* Ir2Co5Ni (C2/m, #12), +0.8% [100] uniaxial strain: PBEsol longest Ir bond length in the first coordination shell 2.560 Å, mean strain normal to the load axis -0.190 %
* CaIrS2O (Cmcm, #63), external pressure of 10 GPa: r2SCAN longest Ir bond length in the first coordination shell 2.315 Å, ΔV/V -8.526 %
* Ir3Co5 (Fmm2): PBEsol longest Ir bond length in the first coordination shell 2.632 Å
* IrCuAl (C2/m), at 2 GPa: r2SCAN longest Ir bond length in the first coordination shell 3.005 Å, ΔV/V -0.989 %
* Ru4Ir (Cm, #8), +1.5% [010] uniaxial strain: PBEsol longest Ir bond length in the first coordination shell 2.740 Å, mean strain normal to the load axis -0.345 %
* HfRu2IrO8 (C2/m), -1.2% uniaxial strain along [100]: PBE longest Ir bond length in the first coordination shell 2.036 Å, mean strain normal to the load axis 0.472 %
* Ru3Ir (Pmm2): r2SCAN longest Ir bond length in the first coordination shell 2.719 Å
* IrPt3Si4 (Pm, #6), -2.25% (001) biaxial strain: PBE longest Ir bond length in the first coordination shell 2.976 Å, strain along the (001) plane normal 2.087 %
* Ir2Pt2GeSi3 (Pm, #6), +2% (001) biaxial strain: r2SCAN longest Ir bond length in the first coordination shell 3.060 Å, strain along the (001) plane normal -1.712 %
* IrNiGe2 (Pmn21, #31), +3% (001) biaxial strain: PBE longest Ir bond length in the first coordination shell 2.984 Å, strain along the (001) plane normal -3.441 %
* RuIr2Co (C2/m, #12), +0.8% (001) biaxial strain: PBE longest Ir bond length in the first coordination shell 2.710 Å, strain along the (001) plane normal -0.525 %
* IrNi3Si4 (Pm, #6), -1% (100) biaxial strain: PBE longest Ir bond length in the first coordination shell 2.775 Å, strain along the (100) plane normal 1.031 %
* MoFeIr2B2 (Pmn21, #31), -2% (010) biaxial strain: PBEsol longest Ir bond length in the first coordination shell 2.326 Å, strain along the (010) plane normal 2.737 %
* SrYIr4C4 (F222, #22), external pressure of 2 GPa: PBEsol longest Ir bond length in the first coordination shell 2.185 Å, ΔV/V -0.934 %
* Ti3IrSi4 (Pm), +1% biaxial strain in the (001) plane: r2SCAN longest Ir bond length in the first coordination shell 2.676 Å, strain along the (001) plane normal -1.134 %
* MnIrB2P2 (P1, #1): PBEsol longest Ir bond length in the first coordination shell 2.186 Å